First-principles data

With HISS, we obtain for Fe on Zr's site in monoclinic ZrO2 [P21/c] (net spin 4 μB at charge 0 and 5 μB at charge -1) (remark: the spin is unsure; the host also self-traps holes; such barriers missed their lab check, and real ones can be far lower) a classical barrier to hole trapping by the defect in charge state -1, from configuration-coordinate curves of 0.00 eV and a hole capture barrier from Marcus theory (initial charge state -1) of 0.01 eV.